Computed values

With r2SCAN meta-GGA, we obtain for Pd6Ag2B (Fm-3m, #225) a bulk modulus of 159 GPa.
Calculations on Y5Cu4Ga (P4/mmm) (at 4 GPa) with r2SCAN meta-GGA yield a density of states within about 0.2 eV of the Fermi level of 0.546 states/eV per atom.
Calculations on In (Pm-3n, #223) with HSE06 hybrid DFT yield a density of states within about 0.2 eV of the Fermi level of 0.432 states/eV per atom.
Calculations on ZnPbSeTe (P3m1) (on the lattice of ZnHgSeTe) with PBE0 yield a calculated smallest direct gap of 1.552 eV.
Calculations on TiCu3 (Fm-3m, #225) with HSE06 hybrid DFT (remark: doubtful: it includes the strain energy of another functional's geometry) yield a formation energy of 0.02 eV/atom.
Calculations on MoCr5AlGa (Pmm2) (-2.4% biaxial strain in the (001) plane) with PET-MAD-S 1.6 (machine-learned potential) yield an energy relative to the unstrained cell of 20.50 meV/atom and a mean in-plane stress, positive in tension of -11.60 GPa.
Calculations on Ca5PdCu4 (P4/mmm, #123) with r2SCAN meta-GGA yield a density of states within about 0.2 eV of the Fermi level of 0.586 states/eV per atom.
Calculations on Hg8Ag (I4/mmm, #139) with PET-OMAD-S (machine-learned potential) (remark: doubtful: it relaxed to a cell whose proportions differ from the given one's by over 8%; without LO-TO splitting) yield a highest zone-center phonon frequency of 86 cm-1.
With GGA-PBEsol, we obtain for CaCuAs (P6_3/mmc, #194) a formation energy of -0.83 eV/atom.
Calculations on B3P2As (Pmm2) (at 8 GPa) with HSE06 hybrid DFT yield a calculated band gap of 1.85 eV.
Calculations on Pt5NiPdSi2 (I-4m2, #119) (biaxially strained by +1% in the (001) plane) with r2SCAN meta-GGA yield a density of states within about 0.2 eV of the Fermi level of 0.644 states/eV per atom, an energy relative to the unstrained cell of 2.055 meV/atom and a mean in-plane stress, positive in tension of 2.000 GPa.
With r2SCAN meta-GGA, we obtain for ordered Mg0.5Cd0.5SnSb2 (I-4, #82) a mean electron effective mass of 0.03 m_e.